Computed values

[r2SCAN+rVV10] RuNbO₄ [I4₁md], (310) surface plane: surface energy γ = 1.69 J/m2
[r²SCAN] Ti₆Fe₇Al₁₆ [Fm-3m], (100) surface plane: surface energy γ = 1.94 J/m2
[r²SCAN] Chevrel-phase Mo₃Se₄, (21-31) surface plane: surface energy γ = 0.41 J/m2
[r²SCAN] CoNi [R-3m], (01-15) surface plane: surface energy γ = 2.54 J/m2
[r²SCAN] CuAl₅Se₈ [F-43m], (110) surface plane: surface energy γ = 0.50 J/m2
[r2SCAN+U] Y₇ScCr₈Te₈O₄₈ [P-1], (-1101) surface plane (remark: may be polar): surface energy γ = 1.33 J/m2
[r2SCAN+rVV10] HgXe7I8F56 [C2/m], (110) surface: surface energy γ = 0.19 J/m2
[r²SCAN] Be₂₆SbSe₂₇ [F-43m], (331) surface plane: surface energy γ = 0.48 J/m2
[r2SCAN+rVV10] Ag₃SbSe₄ [I-42m], (103) surface plane (remark: perhaps lowered by a distortion): surface energy γ = 0.39 J/m2
[r²SCAN] Ba₂PtTe [Fm-3m], (321) surface plane: surface energy γ = 0.40 J/m2
[r²SCAN] La3O3Se [C2/m], (001) surface: surface energy γ = 0.41 J/m2
[r²SCAN] Hf5Al2C3 [R-3m], (0001) surface: surface energy γ = 2.07 J/m2